Al4P2AsSb (Cm) by HSEsol -> calculated E_gap 1.4 eV
rhombohedral GeSi3 (R3m), -2.4% isotropic strain within the (0001) plane by PBE0 -> calculated direct band gap 2.812 eV